Simulation summary

[r2SCAN] cubic HfMg2O4 [Fd-3m], at 16 GPa: theoretical VBM–CBM gap = 5.64 eV
[rMGGAC] cubic InZnAgCu [F-43m]: theoretical VBM–CBM gap = 0.00 eV
[r2SCAN0] tetragonal ordered Hf0.5Ti0.5O2 [I41/amd]: theoretical VBM–CBM gap = 6.35 eV [experiment: Hf0.5Ti0.5O2 (orthorhombic, Pbcn): optical gap 3.42 eV (film, annealed, indirect allowed transition, XPS Hf:Ti 0.38:0.62, optical absorption)]
[HSE06] orthorhombic AgHf [Pmma]: theoretical VBM–CBM gap = 0.00 eV
[HSE12] Cd3Pt4Ga [I4/mmm]: theoretical VBM–CBM gap = 0.00 eV
[DD-r2SCANH] monoclinic CdCu2SiS2Te2 [C2], -1% uniaxial strain along [001]: theoretical VBM–CBM gap = 1.75 eV
[LDA] pyrite-type PdN2: theoretical VBM–CBM gap = 0.16 eV
[rVV10] Hf2TiS6 [P-3m1], +2% biaxial strain in the (0001) plane, other dimensions held: theoretical VBM–CBM gap = 0.36 eV